Formula	Symmetry	Case	Functional	Remark	Result	experiment
TaNbMo14	Cmmm	-	MACE-MPA-0 (machine-learned potential)	-	cell volume per atom 16.0 A^3/atom	-
InScN2	P-3m1	ordered, space group P-3m1, 25% unlike pairs	DFT (PBEsol)	-	formation energy per atom -0.93 eV per atom	-
AuAlGeSe4	I-4	-	DFT (PBEsol)	without LO-TO splitting	maximum zone-center phonon frequency (no LO-TO splitting) 351 1/cm	-
AsOF	P21/c	-	r2SCAN+D3(BJ)	-	bulk modulus B 18 GPa	-
UCo2	Fd-3m	-	DFT (PBEsol)	without LO-TO splitting	maximum zone-center phonon frequency (no LO-TO splitting) 358 1/cm	-
RhC6N6H3	P-31m	lattice fixed to that of CoC6N6H3	hybrid DFT (HSE06)	-	mean nearest-neighbor separation 1.211 Å; ⟨d_NN⟩ (Rh site, 6-fold coordination) 1.962 Å	-
Co5PtNi2	I4/mmm	-	PBEsol+DMFT	-	largest long-lived d-shell local moment in the paramagnetic state 0.994 μ_B; largest instantaneous d-electron local moment 1.681 μ_B; quasiparticle mass renormalization 2.448	-
CAl4Br6O	R3m	lattice fixed to that of CAl4Cl6O	mBEEF	-	directionally averaged hole effective mass (harmonic mean) 1.248 mₑ	-
TiPtSe2Te2	Cm	on the lattice of ZrPtSe2Te2	r2SCAN+rVV10	-	mean density of states in a window of roughly ±0.2 eV centred on E_F 0.156 states/eV per atom	-
CdMgZn3O5	P1	+2.4% uniaxial strain along [010]	hybrid DFT (HSE06)	-	longest center-to-vertex distance in the O coordination polyhedron 2.201 Å; ⟨ε_⊥⟩ -0.853 %	-
HfPd2In	P4/mmm	-	MS-PBEl	-	computed bandgap energy 0.00 eV	HfPd2In (Heusler, Fm-3m): band gap = 0 eV (a metal, no gap)
PtPd3Ni4	I4/mmm	+1.5% (001) biaxial strain	SevenNet-l3i5 (machine-learned potential)	-	strain energy per atom 2.763 meV per atom; mean in-plane stress (negative in compression) 2.092 GPa	-